DFT results

Q: What does r2SCAN+rVV10 give for a surface Pd atom (bonded to H and 9 Pd; level with the adsorbate-free surface's top heavy atom; one of 6 alike) beside reacted trisilylamine (split into H6NSi3 (on Pd) and 3 × H (on Pd)) on bare (111)-oriented palladium surface (surface coverage 0.95 nm⁻²) (remark: other products may be lower)?
A: The Pd-H bond distance is 1.77 angstrom, the shortest Pd–Pd bond is 2.70 angstrom and the longest Pd–Pd bond length is 2.80 angstrom.